DFT results

An Ir atom (bonded to H and 9 C) of intact adsorbed (1,3-cyclohexadiene)(methylcyclopentadienyl)iridium on Ir(111)-(2×2) with 0.25 ML of O in fcc sites (coverage 0.98 per nm²) was studied in r2SCAN ΔSCF on r2SCAN+rVV10 geometries (remark: not checked against measurements; less sure for a transition metal in a compound), where its core-level Ir 4f7/2 binding-energy shift (relative to Ir bonded to 9 C in gaseous Ir(MeCp)(chd), after adding the adsorbate-free surface's work function) equals 0.95 eV, its initial-state part of the Ir 4f7/2 shift (relative to Ir bonded to 9 C in gaseous Ir(MeCp)(chd), after adding the adsorbate-free surface's work function) equals 2.61 eV and its final-state (screening) part of the Ir 4f7/2 shift (relative to Ir bonded to 9 C in gaseous Ir(MeCp)(chd), after adding the adsorbate-free surface's work function) equals -1.66 eV.